crystal	symmetry	case	method	remark	result
dhcp Al	-	(0001) surface, film thickness 16.2 Å	PBE+D3	-	average DOS within approximately ±0.2 eV of the Fermi level 0.467 states/eV per atom
InGa3Al4O12	R3	-	MACE-MPA-0 (machine-learned potential)	doubtful: the cell and its end members may not have kept one structure	ΔH_mix relative to GaAlO₃ (R3c) and InAlO₃ (R3c) 15.09 meV per atom
CuSe₂	Pnnm	(010) surface, film thickness 6.1 Å	PBEsol	-	workfunction 5.19 eV
In₂Ga₉GeAs₁₂	Cm	dopants close together	r2SCAN	-	pair interaction energy E_int (negative values indicate attraction) -0.008 eV
Hf₃ZrO₈	I4̄2m	Si on the Hf site (Si_Hf) (site 1 of 2), 1/6 substitution	PBEsol	-	theoretical largest spacing between adjacent energy levels near the Fermi level 4.106 eV; theoretical E_LUMO − E_HOMO 4.106 eV
c-BP	-	(110) surface, film thickness 16.1 Å	PBEsol	-	valence band maximum below the vacuum level 5.50 eV
PbSnSeTe	R3m	Br on the Te site (Br_Te), 1/7 substitution	PBEsol	doubtful: the cells may differ in a second way, such as a distortion that only some of them made, so their differences needn't come from the stated change	unit-cell parameter c 21.67 Å; ΔV/V (per-atom volumes) 0.314 %
Sb4Te5Se	Cm	(010) surface, 4.2 Å film	LDA	-	theoretical Eg 1.20 eV